{"formula": "LaH2 (lanthanum dihydride)", "sg": "P42/mnm", "xc": "PBEsol+SOC", "DOS within ~0.2 eV of E_F [states/eV per atom]": 0.505}